Computed values

Task: estimate the Stillinger-Weber (force field) result for CdHgSeTe (space group P3m1).
Answer: lowest optical-branch frequency at the BZ center (negative for an imaginary mode) 50.72 1/cm

Q: What does PET-MAD-S 1.6 (machine-learned potential) give for BN4ScY2 (space group P2/m)?
A: The lowest optical-branch frequency at the BZ center (negative for an imaginary mode) is -643.3 1/cm.

Q: What does PET-OMat-S (machine-learned potential) give for WAsO4 (space group I41/a)?
A: The elastic stiffness c11 is 296.6 GPa, the elastic stiffness c12 is 104.8 GPa, the elastic stiffness c13 is 100.3 GPa, the elastic stiffness c33 is 376.3 GPa and the elastic stiffness c44 is 5.18 GPa.

Q: What does DFT (r2SCAN) give for ordered In0.25Ga0.75Sb (space group Amm2) (pressurized to 1 GPa)?
A: The a is 4.385 Å, the lattice constant b is 8.775 Å, the cell length c is 12.40 Å, the ρ is 5.643 g/cm³, the average nearest-neighbor distance is 2.661 Å and the shortest In nearest-neighbour distance is 2.757 Å.